First-principles data

tetragonal double perovskite Sr2GaSbO6, point defect Mg(Ga) by r2SCAN with HSE06 band edges (remark: further charges may be stable) -> unpaired electron count at charge 0 1, unpaired electron count at charge -1 0.00
cubic perovskite RbHgF3 (Pm-3m), F hopping between interstitial positions, ion charge: -1, path: the easiest by r2SCAN on a learned potential's paths -> migration energy barrier 0.08 eV
Sr2Fe3O3Se2(110) (Pbam), terminated by SrSe over O, from the bulk band edges by hybrid DFT (HSE06) -> electron affinity 0.94 eV
beta-GeS2 (P21/c), point defect F(S), Wyckoff 4e, x = 0.22, y = 0.04, z = 0.38 by hybrid DFT (HSE06) (remark: further charges may be stable) -> E(−/+) - E_VBM 2.06 eV, E_CBM - E(−/+) 1.41 eV
cubic Y2O3, (V(O) + Hf(Y)) complex by hybrid DFT (HSE06) (remark: at or just beyond a band edge in HSE06) -> E(3−/2−) - E_VBM 6.01 eV, E_CBM - E(3−/2−) -0.35 eV
Al2O3, point defect V(O)^{0}, corundum, neutral charge state by DFT (r2SCAN) (remark: this method missed its lab check) -> formation energy relative to ½ O2(g) 7.46 eV
LaRh3Si2 (P6/mmm), (10-10) surface, ending in half a plane of LaRh over Si by DFT (r2SCAN) -> average surface stress (f_xx + f_yy)/2 (positive in tension) 2.9 N/m
NaLuS2 (R-3m), point defect Ni(Lu) by hybrid DFT (HSE06) -> E(0/+) - E_VBM 0.33 eV, E_CBM - E(0/+) 2.94 eV, E(−/0) - E_VBM 0.61 eV, E_CBM - E(−/0) 2.67 eV, E(2−/−) - E_VBM 3.04 eV, E_CBM - E(2−/−) 0.24 eV
RbTiO(PO4) (Pna21), point defect H(i), at the allowed chemical potentials that minimize its formation energy by r2SCAN with HSE06 band edges -> E_form at the VBM (q = +1) -2.23 eV, E_form at the VBM (q = 0) 1.75 eV, E_form at the VBM (q = -1) 6.55 eV
KNH2SO3 (Pbcm), (011) surface, ending in H over N, H (out of HO), O (out of HO), O, S, O and 2 K by DFT (r2SCAN) -> γ_surf 0.22 J m⁻²
YTiRuSi2(001) (I-4m2), terminated by a half layer of Y over Si by DFT (r2SCAN) -> γ_surf 2.08 J m⁻²
CuSi2P3 (Cc), (110) surface, ending in Cu over P and Cu, from the bulk band edges by DFT (r2SCAN) -> ionisation energy 4.64 eV
diamond-cubic Ge (Fd-3m), As on Ge's site next to Ga on Ge's site by hybrid DFT (HSE06) -> binding energy E_b for Fermi energy at the valence band edge (positive if bound) 0.53 eV, binding energy E_b for Fermi energy at mid-gap (positive if bound) 0.53 eV, binding energy E_b for Fermi energy at the conduction band edge (positive if bound) 0.53 eV, binding energy E_b for neutral defects (positive if bound) 1.28 eV
Mo3Co2N(110) (P4132), terminated by a half layer of Mo2N2 over Mo by DFT (r2SCAN) -> average surface stress (f_xx + f_yy)/2 (positive in tension) 1.0 N/m
Sr2SmSbO6(001) (P21/c), terminated by O over 2 Sr and, on the other side, terminated by 2 O over SmSb by DFT (r2SCAN) -> average surface energy of the two slab faces 1.17 J m⁻², occupied surface-state level above the bulk VBM 0.55 eV, offset of the empty surface band minimum below the bulk CBM 1.17 eV, mean tensile surface stress τ (in-plane average) 0.9 N/m
SrRu0.75Ti0.25O3 (Pm-3m), substitutionally disordered alloy by DFT (r2SCAN) -> mean Ti–O NN distance 1.96 angstrom, mean Ru–O NN distance 1.98 angstrom
CsPrS2 (R-3m), point defect Cs(Pr) by r2SCAN+rVV10 with HSE06 band edges (remark: further charges may be stable) -> emission FWHM at room temperature for electron capture in charge state -1 0.40 eV
Mg3HgO4 (Cmmm), interstitial H by r2SCAN with HSE06 band edges (remark: further charges may be stable) -> unpaired electron count at charge +1 0.00, unpaired electron count at charge 0 1
dolomite-type MgSn(BO3)2(01-12), terminated by a half layer of O over a half layer of B2O2, a half layer of O and MgSn, from the bulk band edges by hybrid DFT (HSE06) -> electron affinity 3.63 eV
Sr3Al2Sn2 (Immm), point defect V(Al)^{0}, Al-rich conditions by DFT (r2SCAN) -> defect formation energy 1.36 eV
Bi6MgNb3O18(100) (P1), terminated by O over Bi, O and NbO2, from the bulk band edges by DFT (r2SCAN) -> ionisation energy 6.48 eV
Cd2SeS (P3m1), (10-10) surface, ending in CdS over CdSe, from the bulk band edges by r2SCAN+rVV10 -> ionisation energy 6.01 eV
Fe2(SeO4)3(10-1) (P21/c), terminated by 3 O over O, Se and O, from the bulk band edges by r2SCAN+U -> ionisation energy 10.09 eV
rutile GeO2, (N(O) + Al(Ge)) complex by PBE0 -> binding energy E_b for Al(Ge)^{-} + N(O)^{0} → (Al(Ge)-N(O))^{-} (positive if bound) -0.20 eV, binding energy E_b for Al(Ge)^{-} + N(O)^{-} → (Al(Ge)-N(O))^{2-} (positive if bound) -1.00 eV